Simulation summary

* magnesium chromium sulfide (Mg6CrS8) in #225: DFT (r2SCAN) Fermi-level density of states 0.68 per eV per atom
* pyrite-type SiP2: DFT (r2SCAN) Fermi-level density of states 0.12 per eV per atom
* intermetallic Ti3Ta2Mo3 in #71: DFT (r2SCAN) Fermi-level density of states 1.23 per eV per atom
* intermetallic Y2RuGa2 in #12: DFT (r2SCAN) Fermi-level density of states 0.66 per eV per atom
* intermetallic Mn3FeIr12 in #123: DFT (r2SCAN) Fermi-level density of states 0.89 per eV per atom
* intermetallic Sc4PdZn3 in #123: DFT (r2SCAN) Fermi-level density of states 0.70 per eV per atom
* intermetallic Nd5Ir3 in #130: DFT (r2SCAN) Fermi-level density of states 0.71 per eV per atom
* intermetallic CuAg7 in #166: DFT (r2SCAN) Fermi-level density of states 0.26 per eV per atom